First-principles data

compound & symmetry & system & method & remark & ΔH$_{f}$ [eV/atom] & observed \\
\hline
BaHfO2 & R3m & - & SCAN & doubtful: it includes the strain energy of another functional's geometry & -2.51 & - \\
TlZnLaMoO$_{6}$ & F-43m, cubic & - & LDA & doubtful: it includes the strain energy of another functional's geometry & -2.20 & - \\
wurtzite BAs & - & - & LAK & - & -0.08 & - \\
PbIn$_{2}$O$_{4}$ & Cc, monoclinic & - & GGA-PBE & - & -1.31 & - \\
alpha-GeTe & R3m & - & GGA-PBE & - & -0.12 & formation enthalpy -7.8 kcal/mol, or -0.169 eV/atom (298 K) \\
BaSb$_{2}$ & Pa-3, cubic & - & r²SCAN & doubtful: it includes the strain energy of another functional's geometry & -0.35 & - \\
V$_{6}$Ga$_{2}$Si$_{3}$ & Ibam, orthorhombic & - & GGA-PBE & - & -0.39 & - \\
Mn2SSe & P-6m2 & - & GGA-PBE & doubtful: it includes the strain energy of another functional's geometry & -0.45 & - \\
PbSc$_{2}$ZrO$_{6}$ & I-42m, tetragonal & - & GGA-PBEsol & - & -2.89 & - \\
ZrSiC$_{2}$ & P3m1, trigonal & P3m1 order with 38% unlike pairs & GGA-PBE & - & -0.04 & - \\
BaSi2 & R-3m & - & MACE-MPA-0 (machine-learned potential) & - & -0.28 & BaSi2 (Pnma): formation enthalpy -36.6 kcal/mol (298 K) \\
Zr$_{5}$VC$_{4}$ & P-3m1, trigonal & - & LAK & doubtful: it includes the strain energy of another functional's geometry & -0.63 & - \\
LaEuRu$_{4}$Al$_{6}$ & P6/mmm, hexagonal & - & GGA-PBEsol & - & -0.48 & - \\
InBN$_{2}$ & R3m, rhombohedral & - & PET-OMat-S (machine-learned potential) & - & 0.13 & - \\
ordered W$_{0.5}$Mo$_{0.5}$Al$_{5}$ & P312, trigonal & - & PET-OMAD-S (machine-learned potential) & - & -0.19 & - \\
Cu$_{3}$CrF$_{6}$ & I4/mmm, tetragonal & - & PBE+U & - & -1.68 & - \\